Calculated properties

* reaction Ti(N(CH3)2)2Cl2* → Ti(CH3NCH2)(N(CH3)2)Cl2* + H* on Si-terminated C54-TiSi2(111): r2SCAN+rVV10//rev-vdW-DF2 (remark: this method puts whole depositions too far uphill) reaction energy for separately adsorbed reactants and products 0.54 eV
* an N vacancy near the interface of Si3N4 on the polar faces of Al0.25Ga0.75N, 3.4 Å into the amorphous Si3N4 from interface 1, the metal face, (0001), of Al0.25Ga0.75N against Si3N4, at a site bonded to 3 Si: HSE06 (remark: one site in one model; includes a wider rearrangement of the stack; this method missed its lab check; includes rebonding) vertical transition level relative to the valence band maximum of Al0.25Ga0.75N, q = 0 → +1 1.00 eV, lattice relaxation energy following the vertical 0 → +1 transition 1.90 eV, offset ΔQ of the potential energy minima in the configuration coordinate diagram, +1/0 12.8 amu^½ Å
* gaseous GaMe2(NiPr2), name: (diisopropylamido)dimethylgallium: binary-encounter-Bethe (BEB) theory on Hartree-Fock orbitals with an ωB97M-V threshold (remark: not checked against measurements) peak total electron-impact ionisation cross-section 27.0 Å², incident electron energy at maximum ionization cross section 76 eV
* amorphous SiO2 with 4.1×10¹⁴ OH/cm², trichloro(cyclopentadienyl)hafnium adsorbed on a full inhibitor layer of (dimethylamino)trimethylsilane (bound by SiMe3(NMe2) + H* → SiC3H9* + C2H7N; 2.8 per nm²), less one molecule per cell,, cell footprint 1.45 nm²: r2SCAN+rVV10 (remark: one patch of a glass that a learned potential made; the slab has a lower form) shortest adsorbate–surface Cl–Si distance (Cl of the adsorbate, Si of the surface) 3.58 angstrom, z-position of the precursor Hf relative to the top heavy atom of the undisturbed layer 0.9 angstrom, Bader charge of the adsorbate 0.01 e
* wurtzite gallium mononitride (P63mc, #186), Na incorporated on the Ga sublattice (Na_Ga), charge state -2: r2SCAN on-site force constant of Na along the softest direction 7.9 eV/Å², middle eigenvalue of the on-site force-constant matrix of Na 9.1 eV/Å², maximum principal value of the onsite force-constant tensor Φii of the sodium atom 9.1 eV/Å²
* surface-hydroxylated (0001) α-Al2O3 (areal density of bridging OH = 15.3 nm⁻²), surface O atom (bonded to H and 2 Al, and to Zn of the adsorbate; donating 2 H bonds to O; level with the adsorbate-free surface's top heavy atom) beside intact adsorbed ZnEt2, adsorbed at a surface density of 0.73 × 10¹⁴ per cm²: r2SCAN+rVV10 O–H bond length 0.98 angstrom, shortest O-Al bond distance 1.86 angstrom, longest O–Al bond length 2.00 angstrom, oxygen–zinc bond distance to the adsorbate 2.16 angstrom, min. donated HB length (H···O) 2.06 angstrom
* amorphous-phase ZrF4, reaction Zr* + 4 F* + Sn(acac)2(g) → Zr vacancy + ZrF3(acac)(g) + SnF(acac)(g) at a top Zr atom (originally bonded to 6 F), simulation cell with a 1.39 nm² cross-section parallel to the surface: RPBE//r2SCAN+rVV10 (remark: r2SCAN+rVV10 missed its lab check on which materials etch; one site of one small amorphous model) energy of the overall reaction per atom removed 0.87 eV
* cubic boron monophosphide, Hf incorporated on the B sublattice (Hf_B), q = +1, Hf relaxed off-site, no electron–phonon scattering, defect density 1e20 cm⁻³: HSE06 (partly with r2SCAN force constants) + T-matrix and Boltzmann transport (remark: the same calculation in r2SCAN missed its lab check on dopants that give free carriers; from a small supercell, whose images affect the defect strongly) phonon heat conductivity at a temperature of 200 K 140 W m⁻¹ K⁻¹, phonon heat conductivity at a temperature of 400 K 86.6 W m⁻¹ K⁻¹, phonon heat conductivity at a temperature of 600 K 68.6 W m⁻¹ K⁻¹
* amorphous indium gallium zinc oxide with an atomic ratio of In:Ga:Zn = 4:2:3, O atom (bonded to 3 In and 1 Ga; 3.08 Å from the defect) at an O vacancy holding one H (charge -1; as H on metal; the missing O was bonded to 2 In and 2 Zn; nearest metals In at 2.1 Å, Zn at 2.2 Å, Zn at 2.3 Å, In at 2.4 Å and In at 2.8 Å): r2SCAN (remark: not checked against measurements; a learned potential made the glass; it may ionize in a larger cell; metals trap two of the electrons, and in HSE06 such forms are almost never as stable as charge +1; without the cell's charged background, about 0.2 eV higher per unit of positive charge; with the core hole its sign may differ) O 1s binding energy shift without final-state effects, relative to the O average in the defect-free film 0.43 eV, initial-state O 1s core-level binding energy shift relative to the same atom in the defect-free structure 0.07 eV
* amorphous Si3N4 film surface with NH2 and NH site densities of 4.3 and 4.3 nm⁻², respectively, RuO4 adsorbed on a full inhibitor layer of 1,2,4-triazole (bound by triazole + NH2* → C2H2N3* + NH3; 3.4 per nm²), cell footprint 1.16 nm²: transition-state theory on r2SCAN+rVV10 (remark: not checked against measurements; one patch of a glass that a learned potential made; the slab has a lower form; with estimated vibrations) activation energy for molecular desorption from the Arrhenius equation at 250 °C 0.57 eV, log₁₀ of the Arrhenius prefactor for desorption of the intact molecule, in s⁻¹, at 250 °C 15.4, base-10 logarithm of the rate constant for desorption of the intact molecule in s⁻¹ at 150 °C 8.6, base-10 logarithm of the rate constant for desorption of the intact molecule in s⁻¹ at 250 °C 9.9, base-10 logarithm of the rate constant for desorption of the intact molecule in s⁻¹ at 350 °C 10.8
* a-InZnO (In:Zn = 1:2), O atom (bonded to 1 In and 3 Zn at 1.94 to 2.17 Å), defect-free quenched configuration #2: HSE06 on r2SCAN geometries (remark: such values missed their lab check; a learned potential made the glass) ¹⁷O quadrupole coupling C_Q (eQV_zz/h) 1.61 MHz
* scandium trialuminide (Pm-3m, #221), unsupported (111) film with a thickness of 0.71 nm, made, 3 layers of atoms, upper face decorated with ordered nitrogen adatoms (3.5 nm⁻²), J ∥ [1-21], T = 300 K: r2SCAN (remark: not checked against measurements) Sharvin conductance per width GSh/W at a Fermi-level offset of -0.2 eV 4.01 G₀/nm, Sharvin conductance per width GSh/W at a Fermi-level offset of -0.1 eV 4.00 G₀/nm, Sharvin conductance per width GSh/W at a Fermi-level offset of +0.1 eV 3.47 G₀/nm, Sharvin conductance per width GSh/W at a Fermi-level offset of +0.2 eV 3.56 G₀/nm